Calculations on Pd5Li (Cmmm) with r2SCAN+rVV10 yield a density of states within about 0.2 eV of the Fermi energy of 1.072 states/eV per atom. With r²SCAN, we obtain for orthorhombic PbSi₃CGe₃ (Pmm2) (+3.6% (100) biaxial strain, out-of-plane dimension fixed) a density of states within about 0.2 eV of the Fermi energy of 0.023 states/eV per atom, a total energy per atom referenced to zero strain of 31.64 meV/atom and a mean in-plane stress σ_∥ (positive = tensile) of 6.323 GPa. With r2SCAN+D3(BJ), we obtain for La6LuScO2 (Fm-3m) (+1% biaxial strain in the (001) plane, other dimensions held) a density of states within about 0.2 eV of the Fermi energy of 0.831 states/eV per atom, a total energy per atom referenced to zero strain of 2.118 meV/atom and a mean in-plane stress σ_∥ (positive = tensile) of 1.276 GPa. Calculations on orthorhombic VMoS₄ (Amm2) (in the unit cell of WMoS₄) with LDA yield a density of states within about 0.2 eV of the Fermi energy of 0.525 states/eV per atom. Calculations on SrAg5 (F-43m) with GGA-PBEsol yield a density of states within about 0.2 eV of the Fermi energy of 0.501 states/eV per atom, a Drude ħω_p (rms average over x, y and z) of 4.566 eV and a ρ × λ (directional average) of 17.92 10⁻¹⁶ Ω m². Calculations on hexagonal BaNiGa (P6₃/mmc) with N12 yield a density of states within about 0.2 eV of the Fermi energy of 0.856 states/eV per atom. Calculations on tetragonal AuIn (I4₁/amd) with HSE06 yield a density of states within about 0.2 eV of the Fermi energy of 0.333 states/eV per atom and a ⟨v_F⟩ of 12.07 10⁵ m/s. Calculations on tetragonal Zr₄PdHg (P4/mmm) with r2SCAN+SOC yield a density of states within about 0.2 eV of the Fermi energy of 0.723 states/eV per atom. With PBEsol+SOC, we obtain for tetragonal FePt₂In (P4/mmm) (remark: not the ground state) a density of states within about 0.2 eV of the Fermi energy of 0.704 states/eV per atom, a largest on-site spin moment of 2.968 Bohr magnetons and a maximum absolute site-resolved orbital moment m_orb of 0.061 Bohr magnetons. With HSE06, we obtain for tetragonal NiCuSn₄ (P4/mmm) (applied [110]–[001] shear of +1.2%) a density of states within about 0.2 eV of the Fermi energy of 0.341 states/eV per atom, a total energy per atom referenced to zero strain of 0.225 meV/atom and a τ_shear of 0.293 GPa. Calculations on cubic Ni₃In (Pm3̄m) (uniaxially strained by +2.4% along [001]) with r2SCAN+rVV10 yield a density of states within about 0.2 eV of the Fermi energy of 0.696 states/eV per atom, a ⟨v_F⟩ of 2.901 10⁵ m/s, a spin polarization around the Fermi energy of -63.56 % and a largest on-site spin moment of 0.370 Bohr magnetons. Calculations on rhombohedral Bi (R3̄m) (uniaxially strained by +3% along [11̄00]) with HSE06 yield a density of states within about 0.2 eV of the Fermi energy of 0.048 states/eV per atom, a total energy per atom referenced to zero strain of 4.927 meV/atom and a uniaxial tensile stress (negative in compression) of 1.488 GPa. Calculations on rhombohedral LaPdGaSn (R3m) with MS2 yield a density of states within about 0.2 eV of the Fermi energy of 0.475 states/eV per atom and a ⟨v_F⟩ of 5.348 10⁵ m/s. With r2SCAN+D3(BJ), we obtain for AgIn2BiS2 (I-4m2) a density of states within about 0.2 eV of the Fermi energy of 0.107 states/eV per atom. Calculations on tetragonal Au₂HgPbTe₄ (I4̄2m) with GGA-PBEsol yield a density of states within about 0.2 eV of the Fermi energy of 0.368 states/eV per atom, a shear modulus (VRH average) of 11.33 GPa, a polycrystalline Young's modulus (Hill) of 31.53 GPa, a c11 of 58.08 GPa, a c12 of 44.76 GPa and a c13 of 43.95 GPa. With mBEEF, we obtain for cubic LiMoOsAl (F4̄3m) a density of states within about 0.2 eV of the Fermi energy of 0.104 states/eV per atom. With r²SCAN, we obtain for monoclinic Mg₄Pt₃AuGa₂ (C2) (under biaxial strain of +1% in the (001) plane) a density of states within about 0.2 eV of the Fermi energy of 0.298 states/eV per atom, a total energy per atom referenced to zero strain of 1.836 meV/atom and a mean in-plane stress σ_∥ (positive = tensile) of 1.634 GPa. Calculations on tetragonal MoRu₄Al₃ (P4/mmm) with mTASK yield a density of states within about 0.2 eV of the Fermi energy of 0.300 states/eV per atom. With HSE06, we obtain for tetragonal ordered Hf₀.₅Ti₀.₅Ga (P4/mmm) a density of states within about 0.2 eV of the Fermi energy of 0.469 states/eV per atom and a ⟨v_F⟩ of 6.232 10⁵ m/s. Calculations on monoclinic Ba₂SrSb₂AsP₃ (Cm) with GGA-PBEsol yield a density of states within about 0.2 eV of the Fermi energy of 0.228 states/eV per atom. With r²SCAN, we obtain for tetragonal WPt₂Cu (P4/mmm) (+1.5% (100) biaxial strain, out-of-plane dimension fixed) a density of states within about 0.2 eV of the Fermi energy of 0.449 states/eV per atom, a ⟨v_F⟩ of 5.664 10⁵ m/s, a total energy per atom referenced to zero strain of 10.93 meV/atom and a mean in-plane stress σ_∥ (positive = tensile) of 7.738 GPa. Calculations on orthorhombic PtGe₂ (Pnnm) (uniaxially strained by +3.6% along [001]) with WC yield a density of states within about 0.2 eV of the Fermi energy of 0.436 states/eV per atom. Calculations on Zr2TiAu (P4/mmm) (+1.6% biaxial strain in the (100) plane, other dimensions held) with GGA-PBEsol yield a density of states within about 0.2 eV of the Fermi energy of 0.911 states/eV per atom, a ⟨v_F⟩ of 2.493 10⁵ m/s, a total energy per atom referenced to zero strain of 8.399 meV/atom and a mean in-plane stress σ_∥ (positive = tensile) of 4.199 GPa. Calculations on trigonal Ru₃CuAl₂ (P3m1) (in the unit cell of Ag₃CuAl₂) with AM05 yield a density of states within about 0.2 eV of the Fermi energy of 0.963 states/eV per atom. Calculations on tetragonal RuPt (P4/mmm) (in the unit cell of CoPt) with r2SCAN+SOC yield a density of states within about 0.2 eV of the Fermi energy of 1.177 states/eV per atom. With r2SCAN+rVV10, we obtain for tetragonal ZrNi₂B₂ (I4/mmm) a density of states within about 0.2 eV of the Fermi energy of 0.528 states/eV per atom. Calculations on MnAlTe (F-43m) (on the lattice of MnRhTe) with TM yield a density of states within about 0.2 eV of the Fermi energy of 0.875 states/eV per atom, a ⟨v_F⟩ of 3.838 10⁵ m/s, a spin polarization around the Fermi energy of -46.69 % and a largest on-site spin moment of 3.155 Bohr magnetons. Calculations on monoclinic Mo₅W (C2/m) with GGA-PBEsol yield a density of states within about 0.2 eV of the Fermi energy of 0.590 states/eV per atom. Calculations on tetragonal LaRu₂SiAs (I4mm) (+1% (001) biaxial strain, out-of-plane dimension fixed) with optB88-vdW yield a density of states within about 0.2 eV of the Fermi energy of 0.436 states/eV per atom, a total energy per atom referenced to zero strain of 3.930 meV/atom and a mean in-plane stress σ_∥ (positive = tensile) of 3.321 GPa. With SCAN, we obtain for cubic ScRhCu₄ (F4̄3m) (in the unit cell of TiRhCu₄) a density of states within about 0.2 eV of the Fermi energy of 0.618 states/eV per atom. Calculations on orthorhombic ScGe (Cmcm) (applied [001]–[100] shear of +4.5%) with r²SCAN yield a density of states within about 0.2 eV of the Fermi energy of 0.473 states/eV per atom, a ⟨v_F⟩ of 4.711 10⁵ m/s, a total energy per atom referenced to zero strain of 12.54 meV/atom and a τ_shear of 4.707 GPa. With HSE06, we obtain for cubic Fe₂NiSi (F4̄3m) a density of states within about 0.2 eV of the Fermi energy of 0.118 states/eV per atom, a spin polarization around the Fermi energy of 98.51 % and a largest on-site spin moment of 3.244 Bohr magnetons.